Calculated properties

With r2SCAN+rVV10, we obtain for a Pca2_1 Hf₀.₅Zr₀.₅O₂ (111) slab in vacuum (10 cation layers) (polar axis c, Hf and Zr in alternate planes, with 4 H2O taken up on each face and 1 × (H⁺ taken off on the positive face and H⁺ added on the negative face) per 45 Å² cell) (remark: not checked against measurements) a mean cation Bader charge in cation layer 7 (counted from the polarization's positive face) of 2.67 e, a mean cation Bader charge in cation layer 8 (counted from the polarization's positive face) of 2.67 e, a mean cation Bader charge in cation layer 9 (counted from the polarization's positive face) of 2.67 e and a mean cation Bader charge in cation layer 10 (counted from the polarization's positive face) of 2.67 e.
Calculations on a (0001) slab in vacuum with 10 cation layers cleaved from bulk wurtzite ZnO (space group P6_3mc) (2×2 cell, with 2 × (OH⁻ added on the positive face and H⁺ added on the negative face) per 36 Å² cell) with r2SCAN+rVV10 (remark: not checked against measurements) yield a mean cation Bader charge in cation layer 7 (counted from the polarization's positive face) of 1.27 e, a mean cation Bader charge in cation layer 8 (counted from the polarization's positive face) of 1.27 e, a mean cation Bader charge in cation layer 9 (counted from the polarization's positive face) of 1.27 e and a mean cation Bader charge in cation layer 10 (counted from the polarization's positive face) of 1.26 e.